* otherwise H-terminated Si(110), reaction H2S(g) → SH* + H* (dissociative adsorption) at two bonded surface atoms (bare Si and bare Si), in-plane supercell area 1.25 nm²: rev-vdW-DF2//r2SCAN+rVV10 (remark: r2SCAN+rVV10 missed its lab check on barriers) energy barrier measured from the adsorbed state 0.17 eV, transition-state energy relative to the separated reactants -0.63 eV, energy barrier of the reverse step 1.91 eV
* silanol-terminated SiO₂(101) in the α-cristobalite structure, αOH = 4.9 OH/nm² (single silanols only), reaction O-WF5* + AlHMe2 → O-WHF4* + AlMe2F (ligand swap with a co-reactant; following O-H* + WF6 → O-WF5* + HF; the grafted W is bonded to one O of the surface), in-plane supercell area 1.63 nm²: rev-vdW-DF2//r2SCAN+rVV10 (remark: not checked against measurements) energy barrier measured from the adsorbed state 0.63 eV, transition-state energy relative to the separated reactants -0.58 eV, energy barrier of the reverse surface reaction, from adsorbed products 1.04 eV, overall activation energy, largest rise from any state to a later one, with desorption included 1.32 eV